Simulation summary

We ran ωB97M-V//ωB97X-D3(BJ) on gas-phase fragmentation of the WOF4(AsH3)⁻ anion to WOF4⁻ and neutral AsH3 (remark: not checked against measurements) and found that its E_diss at 0 K is 0.11 eV. When the gas-phase reaction Ta(SH)⁻ → Ta + SH⁻ is calculated with ωB97M-V//ωB97X-D3(BJ) (remark: not checked against measurements; an atom's spin-orbit lowering may be too small), the E_diss at 0 K is 1.88 eV. We ran ωB97M-V//ωB97X-D3(BJ) on the gas-phase dissociation TiCl3(OSiMe3)⁺ → TiCl3⁺ + OSiMe3 (remark: not checked against measurements) and found that its E_diss at 0 K is 4.11 eV. We ran ωB97M-V//ωB97X-D3(BJ) on gas-phase cleavage of the parent ion TiF3⁺ into the fragment ion TiF2⁺ and atomic F (remark: not checked against measurements) and found that its E_diss at 0 K is 4.67 eV. We ran ωB97M-V//ωB97X-D3(BJ) on the gas-phase dissociation SeMe(vinyl)⁺ → Se(vinyl)⁺ (rearranged) + CH3 (remark: not checked against measurements; a ground state's spin is unsure) and found that its E_diss at 0 K is 3.11 eV. We ran ωB97M-V//ωB97X-D3(BJ) on the gas-phase dissociation TaF4(NHtBu)⁺ → TaF4 + NHtBu⁺ (rearranged) (remark: not checked against measurements; the ion is at best metastable) and found that its E_diss at 0 K is -0.16 eV. We ran ωB97M-V//ωB97X-D3(BJ) on the gas-phase reaction FeI2⁻ → FeI⁻ + I (remark: not checked against measurements) and found that its E_diss at 0 K is 4.02 eV. When the gas-phase dissociation CrOF4⁺ (rearranged) → CrF4 + O⁺ is calculated with ωB97M-V//ωB97X-D3(BJ) (remark: not checked against measurements; the double hybrid and the other functionals disagree; spin-contaminated), the E_diss at 0 K is 2.58 eV. When gas-phase cleavage of the parent ion CF3CF2CH3⁺ into the fragment ion CH3CF2CF2⁺ and atomic F (parent molecule: 1,1,1,2,2-pentafluoropropane) is calculated with ωB97M-V//ωB97X-D3(BJ) (remark: not checked against measurements), the E_diss at 0 K is 2.46 eV. When the gas-phase dissociation CH2tBu⁺ (rearranged) → Me2C=CH2⁺ + CH3 (parent molecule: neopentyl radical) is calculated with ωB97M-V//ωB97X-D3(BJ) (remark: not checked against measurements), the E_diss at 0 K is 3.39 eV. When the gas-phase dissociation AlEt2Cl⁻ → AlEtCl⁻ + C2H5 is calculated with ωB97M-V//ωB97X-D3(BJ) (remark: not checked against measurements), the E_diss at 0 K is 2.02 eV. We ran ωB97M-V//ωB97X-D3(BJ) on the reaction CCl2I⁺(g) → CCl2(g) + I⁺(g) (remark: not checked against measurements) and found that its E_diss at 0 K is 4.05 eV.